DFT results

With r2SCAN+rVV10, we obtain for Ag$_2$AuRbSe$_2$ (space group Pnnm) an electric field gradient V$_{zz}$ at Au of -33.0 ×10²¹ V/m², an electric field gradient asymmetry η at the gold nucleus of 0.25, an absolute value of the nuclear quadrupole coupling constant of gold of 436 MHz and a max. NQR freq. (Au) of 220 MHz.
Calculations on iridium-193 Mössbauer spectra of Cu$_3$Ir$_2$Sc$_4$ (space group P$\bar{3}$m1) with r2SCAN yield a quadrupole splitting ΔE$_Q$ of Ir of -3.21 mm/s, an electric field gradient V$_{zz}$ at Ir of -20.8 ×10²¹ V/m² and an electric field gradient asymmetry η at the iridium nucleus of 0.00.
Calculations on O$_5$Sr$_2$Ti$_2$ (space group Cmmm) with HSE06 yield a calculated VBM–CBM gap of 0.70 eV.
Calculations on gold-197 Mössbauer spectra of AuSe$_4$Te (space group C2/m) with r2SCAN+rVV10 yield a quadrupole splitting ΔE$_Q$ of Au of 3.58 mm/s, an electric field gradient V$_{zz}$ at Au of 33.7 ×10²¹ V/m² and an electric field gradient asymmetry η at the gold nucleus of 0.13.
With r2SCAN with HSE06 band edges, we obtain for a chlorine dopant on an oxygen site in Ca$_2$O$_8$Pt$_3$ (space group R$\bar{3}$m) (6c site (0, 0, 0.1)) (remark: further charges may be stable) a 0–0 transition energy for electron capture starting from charge state +1 of 1.77 eV, a Franck–Condon relaxation energy on electron trapping by the +1 charge state of 0.76 eV, a mean phonon energy E$_{ph}$ for capture of an electron by the +1 charge state of 35 meV, a Huang–Rhys factor (lower bound) for electron capture in the +1 charge state of 21.6, a classical NMP barrier (e⁻ capture, initial charge state +1) of 0.34 eV and a luminescence peak if a centre of charge +1 captures an electron radiatively of 1.01 eV.
Calculations on electrons in the conduction band of HP-B$_3$KO$_5$ with HSE06 with spin–orbit coupling yield a thermoelectric power at 600 K and a carrier density of 1e+21 cm⁻³ of -39 μV K⁻¹.
Calculations on tetragonal AlInAs$_2$(001) [zincblende (100)] covered by tetragonal Pb$_2$ZrTiO$_6$(110) [perovskite (100)] with r2SCAN+rVV10 yield a work per unit area to separate the interface into two free surfaces of 1.68 J m⁻², a d$_{min}$ (film–substrate) of 1.82 angstrom and an interfacial dipole shift of -1.66 eV.
With r2SCAN with HSE06 band edges, we obtain for an yttrium dopant on a barium site in BaF$_7$Ta (space group Pa$\bar{3}$) (Wyckoff position 4b at (0.5, 0.5, 0.5), most favourable chemical potential limit for the defect) (remark: further charges may be stable) a formation energy with the Fermi level at midgap of -1.14 eV.
With r2SCAN with HSE06 band edges, we obtain for a lanthanum dopant on a barium site in Ba$_2$C$_2$F$_3$O$_6$Y (space group Pbcn) a charge-state transition level (1−/1+) referenced to the VBM of 5.61 eV, a charge-state transition level (1−/1+) under the CBM of 1.76 eV, a charge-state transition level (3−/1−) referenced to the VBM of 6.31 eV and a charge-state transition level (3−/1−) under the CBM of 1.05 eV.
Calculations on IrPtIn2 (space group P4/mmm) with r2SCAN yield an electric field gradient V$_{zz}$ at Ir of 11.8 ×10²¹ V/m², an electric field gradient asymmetry η at the iridium nucleus of 0.00, an absolute value of the nuclear quadrupole coupling constant of iridium of 232 MHz, a max. NQR freq. (Ir) of 116 MHz, an electric field gradient V$_{zz}$ at Pt of 7.56 ×10²¹ V/m² and an electric field gradient asymmetry η at the platinum nucleus of 0.00.
Calculations on BaCrO$_6$Os (space group P312) with r2SCAN shifted to the HSE06 gap yield a linear absorption coefficient (direct transitions, 589 nm) of 38 per μm.
With r2SCAN with spin–orbit coupling, we obtain for MnPS$_3$ (space group P2$_1$/c) a μ$_{orb}$ of Mn (spins ∥ b) of 0.006 μ_B and a m$_L$(Mn) with the spin axis along [1 0 −0.26] of 0.005 μ_B.
With r2SCAN+U, we obtain for CsO$_8$S$_2$V (space group P$\bar{3}$) (T = 600 K) a median relaxation time τ of the heat carriers of 0.84 ps.
With r2SCAN with HSE06 band edges, we obtain for a chlorine dopant on an oxygen site in Cd$_2$H$_2$O$_6$S (space group C2/c) (8f (0.18, 0.13, 0.8), growth conditions giving the lowest defect formation energy) a formation energy with the Fermi level at midgap of 0.85 eV.
With r2SCAN, we obtain for the 193Ir Mössbauer spectrum of YZr2Ir2In3 (space group Amm2) a quadrupole splitting ΔE$_Q$ of Ir of 4.40 mm/s, an electric field gradient V$_{zz}$ at Ir of 28.5 ×10²¹ V/m² and an electric field gradient asymmetry η at the iridium nucleus of 0.13.
With HSE06 with spin–orbit coupling, we obtain for Al$_{0.4375}$Ga$_{0.5625}$P$_{0.3125}$Sb$_{0.6875}$/MgSe, (110) orientation, at the in-plane lattice constant of InP (remark: this method failed a lab check: barrier for electrons) a conduction-band offset (MgSe minus Al$_{0.4375}$Ga$_{0.5625}$P$_{0.3125}$Sb$_{0.6875}$) of -0.135 eV.
With r2SCAN+rVV10, we obtain for Rb2NpS2Cl2 (space group I4/mmm) an absolute value of the nuclear quadrupole coupling constant of sulfur of 1.76 MHz, a max. NQR freq. (S) of 0.879 MHz, an electric field gradient V$_{zz}$ at Cl of 3.40 ×10²¹ V/m², an electric field gradient asymmetry η at the chlorine nucleus of 0.00, an absolute value of the nuclear quadrupole coupling constant of chlorine of 6.72 MHz and a max. NQR freq. (Cl) of 3.36 MHz.
With r2SCAN with spin–orbit coupling, we obtain for Cu$_3$Mn$_3$Se$_8$ (space group R$\bar{3}$m) a m$_L$(Mn) with spins along the c direction of 0.023 μ_B and an orbital moment per Mn atom (M ∥ a) of 0.024 μ_B.
Calculations on Br$_8$Fe$_2$Na (space group P$\bar{1}$) with r2SCAN+U+rVV10 yield a net magnetization of 0.00 Bohr magnetons per atom.
Calculations on Na3Ba2NpSe6 (space group C2/m) with r2SCAN+rVV10 yield an E$_{hull}$ of 70 meV atom⁻¹.
With r2SCAN with HSE06 band edges, we obtain for a tungsten dopant on a tantalum site in B$_2$CsO$_6$Ta (space group Pmn2$_1$) a ZPL (h⁺ capture at q = 0) of 4.03 eV.
Calculations on AuCsPS$_2$Se (space group C2/m) with r2SCAN+rVV10 yield an electric field gradient V$_{zz}$ at Au of -53.4 ×10²¹ V/m² and an electric field gradient asymmetry η at the gold nucleus of 0.12.
With r2SCAN, we obtain for As$_2$ScY$_2$ (space group P4/mbm) a T$_C$ of 75 K.
Calculations on Bi$_4$Mn$_6$O$_{19}$ (space group I23) with HSE06 yield a calculated VBM–CBM gap of 0.14 eV.